Ag on Ga's site in wurtzite GaN (P63mc) (charge 0, spin 1, about Cs symmetry, nucleus: N with 3 Ga at 1.93 to 1.95 Å and 1 Ag at 2.18 Å, with the most spin, mean of 2 alike) was studied in DD-PBE0 on HSE06 geometries, where its isotropic part of the nitrogen-14 hyperfine tensor equals 13.6 MHz, its ¹⁴N dipolar HFCC A_dip (A∥ = A_iso + 2A_dip) equals 10.9 MHz, its e²Qq/h (¹⁴N) equals 2.58 MHz and its net spin within the atom's Voronoi cell equals 0.457 electrons. Within PBEsol on HSE06 geometries, N on O's site next to Ti on Zr's site in monoclinic ZrO2 (P21/c) (charge +2, spin 1/2, on the O site with 3 Zr at a mean 2.09 Å, about C1 symmetry, nucleus: N with 1 O at 1.36 Å, 1 Ti at 2.02 Å and 1 Zr at 2.37 Å, part of the defect and with the most spin) is found to have an isotropic part of the nitrogen-14 hyperfine tensor of 20.4 MHz, a ¹⁴N dipolar HFCC A_dip (A∥ = A_iso + 2A_dip) of 35.6 MHz, an e²Qq/h (¹⁴N) of -5.34 MHz and a net spin within the atom's Voronoi cell of 0.702 electrons.